- clean TiN(100), tricarbonyl(cycloheptatriene)molybdenum adsorbed on a full inhibitor layer of butanethiol (bound by BuSH → C4H9S* + ½ H2; 5.6 per nm²), less one molecule per cell,, 1.78 nm² surface unit cell: rev-vdW-DF2//r2SCAN+rVV10 (remark: not checked against measurements; the reference layer relaxed to a lower form) adsorption energy for molecular (undissociated) adsorption, negative if favourable -0.49 eV
- gas-phase reaction SnHI3 → SnI3 + H: r2SCAN-D4//PBE0-D3(BJ) reaction enthalpy for bond cleavage at 298 K 246.9 kJ mol⁻¹
- amorphous oxide with a metal composition of In:Ga:Zn = 3:1:2, Zn atom (bonded to 4 O; 3.55 Å from the defect) at an O vacancy (charge 0; the missing O was bonded to 2 In and 1 Ga; nearest metals In at 1.5 Å, In at 1.6 Å, Ga at 2.9 Å, Ga at 3.1 Å and In at 3.4 Å): LAK on r2SCAN geometries (remark: such values missed their lab check; a learned potential made the glass; it may ionize in a larger cell; includes a lasting rearrangement of the glass; the sign means little, as η is near 1) nuclear quadrupole coupling constant C_Q of ⁶⁷Zn -16.7 MHz
- free-standing rutile (P42/mnm) SnO2(101) slab with 6 cation layers, added O coverage of 1 per 27 Å² on each face, bound as peroxide: r2SCAN+rVV10 (remark: not checked against measurements) distance between cation planes 1 and 2, counting inward from the surface (average of top and bottom faces) 2.629 angstrom, distance between cation planes 2 and 3, counting inward from the surface (average of top and bottom faces) 2.661 angstrom, distance between cation planes 3 and 4, counting inward from the surface (average of top and bottom faces) 2.652 angstrom
- amorphous oxide with a metal composition of In:Ga:Zn = 1:3:2, Ga atom (bonded to 5 O; 3.84 Å from the defect) at an O vacancy holding one H (charge +1; as H on metal; the missing O was bonded to 1 Ga and 3 Zn; nearest metals Ga at 1.7 Å, Zn at 2.1 Å, Zn at 2.1 Å, Zn at 2.3 Å and Ga at 3.0 Å): DFT (r2SCAN) (remark: not checked against measurements; a learned potential made the glass; without the cell's charged background, about 0.2 eV higher per unit of positive charge; with the core hole its sign may differ) initial-state chemical shift of the Ga 1s binding energy from its mean in the defect-free film 0.09 eV, ΔEB(Ga 1s, initial state) with respect to the same site in the defect-free cell 0.12 eV
- a free-standing (101) film of 5 cation layers cut from tetragonal (P42/nmc) HfO2, indexed on a 3.6 × 3.6 × 5.2 Å cell, with 4 × (O replaced by NH) on each face per 45 Å² cell: r2SCAN+rVV10 (remark: not checked against measurements; it may have no barrier to the lower form; only metastable) surface energy per unit area (mean of both faces, relative to the crystal and free NH3 and H2O at 0 K) 3.1 J/m^2, ΔE vs. bulk m-phase (P21/c) and free NH3 and H2O at 0 K 1005.5 meV per cation, formation energy per NH replacing one O of the pristine slab, using NH3 and producing H2O (negative if favorable) 1.108 eV, E − E_min (E_min: lowest energy found for this film) 17 meV per cation
- NiSi in Pnma, (011)-oriented surface, outer planes as cut: Si2/Ni2/Ni2/Si2 at depths of 0.0/0.8/1.1/1.9 Å, axes: 5.2 × 3.4 × 5.6 Å: rev-vdW-DF2 (remark: not checked against measurements) E_vac − EF 4.9 eV [observed: NiSi (Pnma): work function = 4.82 eV]
- O at an interstitial site in amorphous In-Ga oxide (In:Ga = 1:2 at. ratio), where, in charge state 0, a peroxide bond joins an O lying 2.00 Å from Ga and 2.27 Å from In to an O lying 1.91 and 2.02 Å from two Ga atoms: DFT (r2SCAN) (remark: a learned potential made the glass; not checked against measurements, and a related check on crystals missed; a single hole may be bound too weakly; one site in one model) effective correlation energy U 0.23 eV